{"compound": "La3Ge2Si2", "space_group": "Immm", "method": "r²SCAN", "V/N [Å^3/atom]": 24.7}
{"compound": "Cs₄Ge₃I₁₀", "space_group": "I4/mmm, #139", "method": "r2SCAN+rVV10", "V/N [Å^3/atom]": 42.8}
{"compound": "Ce₂NBr", "space_group": "R3̄m, #166", "method": "r²SCAN", "crystallographic density Dx [g/cm³]": 7.01, "ΔE vs. competing phases [meV atom⁻¹]": 10, "atomisation energy per atom [eV/atom]": 5.16, "density of states at the Fermi level [per eV per atom]": 0.37}
{"compound": "Bi₂Fe₄O₉(1 0 0) surface", "space_group": "Pbam, #55", "method": "r2SCAN+U", "NH₃ adsorption energy (ΔE_ads) at a cationic metal or metalloid center [eV]": -0.74}
{"compound": "Rb₁₆MnFe₁₅F₄₈", "space_group": "Fmmm, #69", "method": "r2SCAN+U", "B0 [GPa]": 73}
{"compound": "Ba2SrTeO6", "space_group": "Fm-3m", "method": "r²SCAN", "enthalpy of formation [eV/atom]": -2.55}
{"compound": "Ba₂Nd₂Fe₄O₁₁(2 0 1) surface", "space_group": "Cmmm, #65", "method": "r²SCAN", "γ_surf [J/m^2]": 1.20}
{"compound": "La₅Sb₄S", "space_group": "R3̄m, #166", "method": "r2SCAN+rVV10", "magnetic moment per atom [Bohr magnetons per atom]": 0.00}
{"compound": "Ag₃InGa₂Se₆", "space_group": "I4̄, #82", "system": "H interstitial", "method": "the study of a defect (r2SCAN+rVV10, against HSE06's band edges)", "defect formation energy at mid-gap under the most favorable growth conditions [eV]": 1.41}
{"compound": "Mg₁₂Zn₁₁GeSe₂₄", "space_group": "Pm, #6", "method": "HSEsol", "calculated energy gap including spin-orbit interaction [eV]": 1.64, "crystallographic density Dx [g/cm³]": 4.23, "ΔE vs. competing phases [meV atom⁻¹]": 50}
{"compound": "CrIr₃", "space_group": "P6₃/mmc, #194", "method": "r²SCAN", "crystallographic density Dx [g/cm³]": 19.08, "ΔE vs. competing phases [meV atom⁻¹]": 41, "atomisation energy per atom [eV/atom]": 6.42, "density of states at the Fermi level [per eV per atom]": 0.66}
{"compound": "MnCo₅Ga₂", "space_group": "R3̄m, #166", "method": "r²SCAN", "magnetic moment per atom [Bohr magnetons per atom]": 1.27}
{"compound": "Ag₂MgSnS₄", "space_group": "I4̄, #82", "method": "HSE06", "calculated smallest direct gap [eV]": 1.93, "calculated energy gap including spin-orbit interaction [eV]": 1.93}
{"compound": "MnIr₅", "space_group": "P2/m, #10", "method": "r²SCAN", "maximum local magnetic moment [μB]": 3.55, "magnetization [T]": 0.00, "magnitude of the spin polarization at the Fermi level [%]": 0.00, "ferromagnetic stabilization energy relative to the lowest competing magnetic order [meV per magnetic atom]": -148}
{"compound": "Cu₃Ta₂₂S₃₆", "space_group": "Cm, #8", "method": "r²SCAN", "magnetic moment per atom [Bohr magnetons per atom]": 0.00}
{"compound": "Cu₂CdGeTeSe₃", "space_group": "Cm, #8", "method": "HSE06", "calculated smallest direct gap [eV]": 0.80}
{"compound": "PrRh2Zn4", "space_group": "P42/mnm", "system": "(221) surface", "method": "r²SCAN", "γ_surf [J/m^2]": 1.28}
{"compound": "Ta₂Ni₃(1 1 0) surface", "space_group": "P4/nmm, #129", "method": "RPBE", "ΔE_H (RPBE) [eV]": -0.788, "CO adsorption energy using the revised PBE functional of Hammer, Hansen and Nørskov [eV]": -2.34, "RPBE adsorption energy of H relative to that of CO [eV]": 1.55}
{"compound": "CdAs₂", "space_group": "I4₁22, #98", "system": "temperature: 300", "method": "Boltzmann equation in r2SCAN+rVV10", "BTE-calculated mean phonon thermal conductivity κph at 300 K using the r²SCAN functional [W m-1 K-1]": 3.65, "lowest directional κL at 300 K (r2SCAN, phonon BTE) [W m-1 K-1]": 2.72, "lattice thermal conductivity anisotropy ratio κ_max/κ_min at 300 K (BTE, r2SCAN)": 2.02, "mean relative spectral width of the phonon modes at 300 K from Boltzmann transport theory at the r²SCAN level [%]": 1.80, "fractional contribution of intermode tunnelling to κph at T = 300 K from the phonon Boltzmann equation in r2SCAN [%]": 3.00}
{"compound": "Ti₃Si", "space_group": "P6₃/mmc, #194", "method": "r²SCAN", "crystallographic density Dx [g/cm³]": 4.61, "ΔE vs. competing phases [meV atom⁻¹]": 59, "atomisation energy per atom [eV/atom]": 5.16, "density of states at the Fermi level [per eV per atom]": 0.82}
{"compound": "Mg₆SiO₈", "space_group": "Fm3̄m, #225", "method": "DD-r2SCANH", "calculated band gap [eV]": 8.95}
{"compound": "Nb₄O₅", "space_group": "Cmmm, #65", "method": "r2SCAN+rVV10", "B0 [GPa]": 236}
{"compound": "BeCdSn₂As₄", "space_group": "I4̄2m, #121", "method": "r²SCAN", "G [GPa]": 35, "E-modulus [GPa]": 89}
{"compound": "scheelite SrWO₄(0 0 1) surface", "method": "HSE06, as a correction to r2SCAN+rVV10", "IP_HSE06 [eV]": 8.34, "electron affinity (EA) from the HSE06 hybrid functional [eV]": 2.30}